First-principles data

Calculations on [Ge(H2O)4]²⁺(aq) (disphenoidal, singlet) with B3LYP-D4/C-PCM with 12 explicit outer waters yield an average Ge–Ow bond distance of 2.159 Å, a number of H-bonds donated to outer-shell waters of 8 and a number of hydrogen bonds donated to the solute by outer-shell water molecules of 2.
With scalar-relativistic LDA, we obtain for a neutral Kr atom interacting with a neutral Pb atom in vacuum (lowest state found, referenced to the free atoms) (remark: not checked against measurements; lacks spin-orbit coupling, which matters here) an E_int at R = 1.1 Å of 173.6 eV, an E_int at R = 1.2 Å of 115.9 eV, an E_int at R = 1.3 Å of 78.67 eV, an E_int at R = 1.4 Å of 53.98 eV, an E_int at R = 1.5 Å of 37.25 eV and an E_int at R = 1.6 Å of 25.75 eV.
Calculations on the H-transfer step from adsorbed CH3C(O)O to the Co(0001) surface, CH3C(O)O* → CH2C(O)O* + H* with RPBE//rev-vdW-DF2 (remark: not checked against measurements) yield a reaction energy with each species adsorbed separately of 1.09 eV.
Calculations on KHg2-type SrAl2 (r2SCAN-optimized geometry with lattice parameters a < c < b) with r2SCAN meta-GGA yield a G/A (ballistic) across (001) of 0.119 ×10¹⁵ S/m², a G/A (ballistic) across (100) of 0.179 ×10¹⁵ S/m², a G/A (ballistic) across (010) of 0.0997 ×10¹⁵ S/m², a G/A (ballistic) across (110) of 0.165 ×10¹⁵ S/m², a G/A (ballistic) across (101) of 0.169 ×10¹⁵ S/m² and a G/A (ballistic) across (011) of 0.115 ×10¹⁵ S/m².
Calculations on the band of the bend of SiH bonded to two C and Si (the higher in wavenumber of 2 such; 3 modes per cell) at the reacting site before the step CH3(g) + H* → CH4(g) (at a surface Si atom) on H-covered 3C-SiC(001)-2×1 (cell area 1.5 nm²) with DFT (PBEsol) (remark: not checked against measurements; less sure, as it couples to atoms that were held; rough, from few k-points) yield an absolute IR intensity A per cell (E ∥ surface, both directions summed) of 670 km/mol.
With r²SCAN ΔSCF on r²SCAN+rVV10 geometries, we obtain for an N atom (in C9H23HfN2O; bonded to 2 C and Hf; one of 2 alike) of the adsorbed product of the step O-Hf(NEtMe)3* + iPrOH → O-Hf(NEtMe)2(OiPr)* + HNEtMe (earlier: Hf(NEtMe)4 binds at O-H and loses NEtMe as HNEtMe) on hydroxylated α-cristobalite SiO2(101) (single silanols, 4.9 OH/nm²) (adsorbate coverage of 0.61 per nm²) (remark: its lab check passed, but had no case like this; the product may have lower forms) a N 1s BE (vs. E_vac of the adsorbate-free surface, one-point calibration to experiment) of 402.64 eV.
Calculations on gaseous IrF2Cl2⁺ (singlet, cation of: dichlorodifluoroiridium) with B2GP-PLYP-D3(BJ)//ωB97X-D3(BJ) (remark: a ground state's spin is unsure) yield a singlet–triplet splitting ΔEST (triplet minus singlet, no ZPE) of 0.02 eV and an electronic energy of the S = 2 state with respect to the S = 0 state of 0.30 eV.
With LAK on r²SCAN geometries, we obtain for a Ga atom (bonded to 4 O; 3.35 Å from the defect) at interstitial H (charge -1; as a hydroxyl; nearest metals Ga at 2.5 Å, Ga at 2.5 Å, Ga at 2.8 Å, Ga at 3.0 Å and Ga at 3.0 Å) in amorphous Ga2O3 (remark: such values missed their lab check; a learned potential made the glass; metals trap two of the electrons, and in HSE06 such forms are almost never as stable as charge +1; includes a lasting rearrangement of the glass; the sign means little, as η is near 1) a ⁷¹Ga quadrupole coupling C_Q (eQV_zz/h) of 25.2 MHz.
With r2SCAN meta-GGA, we obtain for an O atom (bonded to 3 Ga; 2.85 Å from the defect) at an O vacancy holding two H (charge 0; as two H on metals; the missing O was bonded to 3 Ga; nearest metals Ga at 1.9 Å, Ga at 2.0 Å, Ga at 2.4 Å, Ga at 3.3 Å and Ga at 3.4 Å) in a-GaZnO (Ga:Zn = 2:1) (remark: not checked against measurements; a learned potential made the glass; with the core hole its sign may differ) an initial-state oxygen 1s core-electron binding energy minus its mean value in the film without defects of 0.60 eV and an initial-state O 1s core-level binding energy shift relative to the same atom in the defect-free structure of -0.02 eV.
With B2GP-PLYP-D3(BJ)//ωB97X-D3(BJ), we obtain for the Br-loss channel forming SiClBrI⁻ in DEA to gaseous SiClBr2I (remark: not checked against measurements) a thermodynamic threshold energy at 0 K of 0.66 eV.
Calculations on a C atom (bonded to 3 H and Si; one of 3 alike) of intact adsorbed SiMe3(NMe2) on amorphous Al2O3 surface at a coverage of 7.2 F atoms per nm² (adsorbate coverage of 0.90 per nm²) with PBEsol ΔSCF on r²SCAN+rVV10 geometries (remark: its lab check passed, but had no case like this; one small patch, and a learned potential made the glass; the surface is metastable, as it has a lower form; a bond of the surface opens) yield a C 1s BE (vs. E_vac of the adsorbate-free surface, one-point calibration to experiment) of 290.65 eV.
Calculations on an O atom (bonded to 2 In and 1 Ga; 3.37 Å from the defect) at interstitial H (charge -1; as H on metal; nearest metals Zn at 1.6 Å, In at 1.8 Å, Zn at 3.0 Å, Ga at 3.2 Å and In at 3.3 Å) in amorphous InGaZnO4 quenched at 270 K/ps with r2SCAN meta-GGA (remark: not checked against measurements; a learned potential made the glass; usually not the lowest form at this charge; includes a lasting rearrangement of the glass; without the cell's charged background, about 0.2 eV higher per unit of positive charge; with the core hole its sign may differ) yield an initial-state oxygen 1s core-electron binding energy minus its mean value in the film without defects of -0.05 eV and an initial-state O 1s core-level binding energy shift relative to the same atom in the defect-free structure of 0.19 eV.
With HISS, we obtain for interstitial F in amorphous In-Ga-Zn oxide (In:Ga:Zn = 3:1:2) (at a site where it rests at charge -1 as a fluoride ion, with F bonded to Ga at 2.22 Å, In at 2.28 Å, In at 2.44 Å, Fermi level at the conduction band minimum, against ½F2) (remark: a learned potential made the glass; not checked against measurements; one site in one model; includes a lasting rearrangement of the glass) an E_form, charge state -1 of -3.89 eV.
With optB88-vdW//rev-vdW-DF2, we obtain for the reaction CHCH(O)CHC* + O* → CCHCH(C)O* + OH* on Ru(0001) (remark: not checked against measurements) a reaction energy with each species adsorbed separately of 0.48 eV.
Calculations on wurtzite AlN with Mg on 25% of the cation sites and V on 12.5% of the cation sites (stress-free, one quasi-random Al30Mg12V6N48 cell) with HSE06 hybrid DFT yield an ε⊥(0) relative to c at fixed strain of 9.86 and a κ33 (static, fixed strain) of 12.38.
Calculations on the elementary step cyclo[C(CH2CH3)CH2CH2CH2CH]* → cyclo[C(CH2CH3)CH2CH2CHCH]* + H* on the Al/Ir-terminated IrAl(110) surface with optB88-vdW//rev-vdW-DF2 (remark: the same calculation in rev-vdW-DF2 missed its lab check) yield an activation barrier relative to the adsorbed reactant of 0.83 eV and a transition-state energy relative to the gas-phase reactant of -0.35 eV.
With transition-state theory on r²SCAN+rVV10, we obtain for an Cu monomer on Cu(110) (remark: this method missed its lab check on barriers) a per-path rate constant for hopping in the lowest-barrier direction at 25 °C of 1.3e+07 s⁻¹, a per-path rate constant for hopping in the lowest-barrier direction at 100 °C of 1.5e+08 s⁻¹, a per-path rate constant for hopping in the lowest-barrier direction at 250 °C of 2.4e+09 s⁻¹ and a per-path rate constant for hopping in the lowest-barrier direction at 400 °C of 1.1e+10 s⁻¹.
With LAK with a full core hole on r²SCAN geometries, we obtain for the mean spectrum of 8 random O atoms in amorphous oxide with a metal composition of In:Ga:Zn = 5:1:6 (quenched sample no. 3, free of defects, convolved with a 1 eV broadening function, energies calibrated on the observed peak of ZnO) (remark: not checked against measurements; a learned potential made the glass) a cross-section at the top of the only O K-edge NEXAFS peak of 0.90 Mb.
With r²SCAN ΔSCF, we obtain for C on O's site next to C on O's site in monoclinic ZrO2 (P21/c) (charge +2, on the O site with 3 Zr at 2.05 to 2.16 Å, atom: C with 1 C at 1.25 Å and 3 Zr at 2.38 to 2.72 Å, part of the defect) (remark: such values missed their lab check; less sure, as charge may have moved towards the hole) a C 1s BE shift referenced to the C_i defect with charge +4 of -8.06 eV and a final-state contribution to the C 1s core-level shift relative to interstitial C in charge state +4 of -0.92 eV.
Calculations on an Al-for-W substitution (Al_W) in W2C (P-31m) (chemical-potential range limited by precipitation of the pure elements or by vacancies forming spontaneously, without other compounds as competing phases) with PBEsol on r²SCAN geometries (remark: not checked against measurements) yield an E_sol(Al), W-rich, μ_Al = E_bulk(Al) of 0.25 eV and an E_sol(Al), C-rich, μ_Al = E_bulk(Al) of 0.14 eV.
With HSE06 hybrid DFT, we obtain for a H interstitial (H_i) in diamond-cubic Ge (Fd-3m) (total magnetic moment 1 μB for q = 0 and 0 μB for q = -1, metastable configuration at q = 0) (remark: one charge is never the lowest (negative U)) a transition level ε(0/-) measured from the VBM of 0.07 eV and a transition level ε(0/-) measured down from the CBM of 0.72 eV.
With r²SCAN-D4//ωB97X-D3(BJ), we obtain for the gas-phase dissociative electron attachment e⁻ + Mo(CO)3(NH3) → Mo(CO)3⁻ + NH3 (remark: not checked against measurements) a thermodynamic threshold energy at 0 K of -0.07 eV.
Calculations on a Zn atom (bonded to 5 O; to 4 O without the defect; 2.49 Å from the defect) at interstitial H (charge +1; as a hydroxyl; nearest metals Ga at 2.4 Å, Zn at 2.5 Å, Zn at 2.6 Å, Zn at 2.8 Å and Ga at 2.9 Å) in amorphous oxide with a metal composition of In:Ga:Zn = 1:1:2 with r2SCAN meta-GGA (remark: not checked against measurements; a learned potential made the glass; without the cell's charged background, about 0.2 eV higher per unit of positive charge; with the core hole its sign may differ) yield an initial-state zinc 1s core-electron binding energy minus its mean value in the film without defects of 0.24 eV and an initial-state Zn 1s core-level binding energy shift relative to the same atom in the defect-free structure of 0.34 eV.
Calculations on the gas-phase reaction Ta(SiH3)F4 → Ta(SiH3)F3 + F with ωB97M-V//PBE0-D3(BJ) yield a BDE at 298 K of 572.5 kJ/mol, a reaction Gibbs free energy at 298 K and 1 bar of 526 kJ/mol, a reaction Gibbs free energy at 500 K and 1 bar of 494 kJ/mol and a reaction Gibbs free energy at 700 K and 1 bar of 462 kJ/mol.